First-principles data

amorphous In-Ga-Zn-O (In:Ga:Zn = 5:1:3), O atom (bonded to 3 In and 1 Ga; 3.04 Å from the defect) at an O vacancy holding two H (charge +2; as one H on metal and a hydroxyl; the missing O was bonded to 2 In and 2 Zn; nearest metals In at 1.9 Å, Zn at 2.1 Å, Zn at 2.2 Å, In at 2.6 Å and Zn at 3.7 Å); HSE06 on r2SCAN geometries (remark: such values missed their lab check; a learned potential made the glass); ¹⁷O QCC (C_Q): -1.61 MHz
reaction Ni(tmeda)Cl2* → NiCl2* + tmeda* on Ni/Si-terminated NiSi(111) precovered with 7.8 Ni per nm², 1.54 nm² cell, tmeda: tetramethylethylenediamine; harmonic transition-state theory on rev-vdW-DF2 (remark: this method missed its lab check on clean surfaces' barriers; the path may rise further; only an estimate, as no saddle converged; may be too fast, as any rise to the separated fragments isn't counted); log10 of the probability of reaction per surface impingement from the gas at 300 °C: 0.0
Al diffusion along the coincidence interface of Mo(110) with Ta-terminated WC-type TaN(0001), matched at 15:14 surface cells, rotated by 0.4°, TaN strained by 1.4% and -0.7%; RPBE (remark: the same calculation in r2SCAN missed its lab check; an idealized interface); activation energy for diffusion along [-111] (including any defect formation energy): 4.26 eV; activation energy for diffusion along [1-12] (including any defect formation energy): 3.95 eV; change in diffusion activation energy from bulk to boundary (direction of lowest activation energy): -0.04 eV; ΔQ + E<sub>seg</sub> for the direction of lowest activation energy, with ΔQ = Q<sub>gb</sub> − Q<sub>bulk</sub>: -0.18 eV
gas-phase dissociative ionization e⁻ + Mg(NMe2) → Mg + NMe2⁺ (rearranged) + 2 e⁻; ωB97M-V//ωB97X-D3(BJ) (remark: not checked against measurements); thermodynamic threshold (T = 0 K): 6.79 eV